Computed values

r2SCAN predicts that a (10$\bar{1}$7) slab of Cu$_{6}$Ni (R$\bar{3}$m) (remark: on (10−17), with the saddle 0.49 eV below the gas) has a r2SCAN H$_{2}$(g) dissociative chemisorption barrier of 0 eV.
r2SCAN predicts that a (111) slab of Cu$_{7}$Ge (Fm$\bar{3}$m) (remark: on the Cu side of (111), next to Cu) has a r2SCAN H$_{2}$(g) dissociative chemisorption barrier of 0.22 eV, a r2SCAN dissociative adsorption energy of H$_{2}$ (adjacent fragments) of -0.60 eV and a transition-state energy E$_{TS}$ for dissociative adsorption of H$_{2}$ (r²SCAN) of 0.22 eV.
the study of a molecule's splitting in DFT (r2SCAN, on a path from the gas that only a learned potential relaxed) predicts that a (11$\bar{2}$0) slab of Cu$_{6}$Rh (R$\bar{3}$m) (remark: on (11−20)) has a r2SCAN H$_{2}$(g) dissociative chemisorption barrier of 0 eV.
r2SCAN predicts that the (100) surface of NaZnAs (P4/nmm) (remark: on (100), next to As and Zn) has a r2SCAN H$_{2}$(g) dissociative chemisorption barrier of 0.871 eV, a r2SCAN activation energy for dissociation of adsorbed H$_{2}$ of 0.94 eV and a transition-state energy E$_{TS}$ for dissociative adsorption of H$_{2}$ (r²SCAN) of 0.87 eV.
the study of a molecule's splitting in DFT (r2SCAN, on a path from the gas that only a learned potential relaxed) gives a (11$\bar{1}$) slab of Ni$_{2}$YB$_{2}$ (C2/c) (remark: on (11−1)) a r2SCAN H$_{2}$(g) dissociative chemisorption barrier of 0 eV.
r2SCAN predicts that the (121) surface of Nd3Mg4Ga4 (Immm) (remark: on (121), with the saddle 0.21 eV below the gas) has a r2SCAN H$_{2}$(g) dissociative chemisorption barrier of 0 eV.
the study of a molecule's splitting in DFT (r2SCAN, on a path from the gas that only a learned potential relaxed) gives a (211) slab of Hf$_{3}$Si$_{2}$ (P4/mbm) (remark: on (211)) a r2SCAN H$_{2}$(g) dissociative chemisorption barrier of 0 eV.
r2SCAN predicts that the (103) surface of ZrMoMn (Imma) (remark: on (103), with the saddle 0.40 eV below the gas) has a r2SCAN H$_{2}$(g) dissociative chemisorption barrier of 0 eV.